Simulation summary

one-shot HSE06 on r²SCAN+rVV10 orbitals and geometries predicts that an unsupported (100) nanosheet comprising 8 cationic layers of orthorhombic Pca21-HfO2 (clean slab with relaxed in-plane lattice vectors, areas from the initial (as-cut) cell, polar axis along [001]) (remark: this method missed its lab check; the k-mesh can miss a band edge) has an ionization energy (IE) from the bulk VBM to the mean vacuum level of the two faces of 9.01 eV.

one-shot HSE06 on r²SCAN+rVV10 orbitals and geometries predicts that an unsupported (100) nanosheet comprising 4 cationic layers of orthorhombic Pca21-ZrO2 (c as the polar axis, 2 O removed from each side per 26 Å² cell, 2 F added for every O removed) (remark: this method missed its lab check; the k-mesh can miss a band edge) has an ionization energy (IE) from the bulk VBM to the mean vacuum level of the two faces of 10.14 eV.

one-shot HSE06 on r²SCAN+rVV10 orbitals and geometries gives an antipolar Pbca Hf0.5Zr0.5O2 (010) slab in vacuum (8 cation layers) (bare slab with cations ordered in alternating Hf and Zr planes, Miller indices for a 10.0 × 5.2 × 5.1 Å cell) (remark: this method missed its lab check; the k-mesh can miss a band edge) an ionisation potential from the bulk valence band maximum at the higher-vacuum-level face of 9.91 eV and an ionisation energy I from bulk E_v at the face with lower E_vac of 8.93 eV.

one-shot HSE06 on r²SCAN+rVV10 orbitals and geometries gives a free-standing (010) film of 5 cation layers cut from β (C2/m) Ga2O3 (indexed on a 12.2 × 3.0 × 5.8 Å cell, bare) (remark: not checked against measurements; it may have no barrier to the lower form; only metastable; the k-mesh can miss a band edge) a surface ionization potential on the side where the vacuum level lies higher of 7.99 eV, an ionisation energy I measured to the lower of the slab's two vacuum levels of 7.23 eV, an electron affinity E_ea of the termination with the higher vacuum energy of 4.99 eV, an electron affinity of the surface with the lower vacuum level of 4.22 eV and a calculated E_g (counting any surface states) of 3.01 eV.